{"formula": "Sr2AgHg", "sg": "Amm2", "xc": "PET-OMAD-S (machine-learned potential)", "lowest optical phonon at the zone centre (negative if imaginary) [cm⁻¹]": 64.02}
{"formula": "PbMgS2", "sg": "C2/m", "xc": "HLE16", "remark": "doubtful", "electron effective mass [electron masses]": 0.43}
{"formula": "chalcopyrite MgGeAs2", "xc": "PET-MAD-S 1.6 (machine-learned potential)", "volume [Å³ per atom]": 25}
{"formula": "SrHfPt", "sg": "P4/nmm", "xc": "DFT-r2SCAN", "density of states within about 0.2 eV of the Fermi level [states/eV per atom]": 0.834, "Drude plasma energy (mean over directions) [eV]": 3.440, "Drude plasma energy (in the basal plane) [eV]": 4.071, "Drude plasma energy (along c) [eV]": 1.536, "resistivity times mean free path, ρλ (mean over directions) [10⁻¹⁶ Ω m²]": 17.75, "resistivity times mean free path, ρλ (in the basal plane) [10⁻¹⁶ Ω m²]": 12.62}